Computed values

| Compound | Case | Method | Remark | Result |
|---|---|---|---|---|
| SiO₂(101) (α-cristobalite, 4.9 single silanols/nm²) | band of the wag of SiH2 bonded to I and O (mixed with the bend of OH bonded to Si; one mode per cell) at the reacting site after the step O-H* + SiH2I2 → O-SiH2I* + HI, slab model with a cell area of 1.6 nm² | r2SCAN+rVV10 | such values missed their lab check in r2SCAN+rVV10; the product may have lower forms | harmonic vibrational wavenumber ν̃ 866 1/cm |
| slab of Si(001) with an otherwise unterminated 2×1 surface | band of the Ge-H stretch of GeH bonded to three Si (one mode per cell) at the reacting site before the step H* + H* → H2(g) (at neighbouring atoms of two dimers in one row (Si-H and Ge-H)), slab model with a cell area of 2.4 nm² | DFT (PBEsol) | - | harmonic vibrational wavenumber ν̃ 2023 1/cm |
| beta-Si₃N₄ | complex of substitutional magnesium on the silicon site and hydrogen at an interstitial site, charge 0, Cs symmetry, local vibrational mode: the 3rd highest of 3 found about its light atoms, mostly of atoms other than the defect's H, in a phonon gap | HSE06 at r2SCAN's lattice | its lab check passed, but had no case like this; may lie within the host's longitudinal optical band | ω_harm 769 1/cm |
| baddeleyite-type HfO₂ | complex of hydrogen at an interstitial site and nitrogen at an interstitial site, charge +2, C1 symmetry, local vibrational mode: the 2nd highest of 4, a bend or wag of H across its bond to N | PBEsol at r2SCAN's lattice | the structure may be metastable in r2SCAN | ω_harm 1304 1/cm |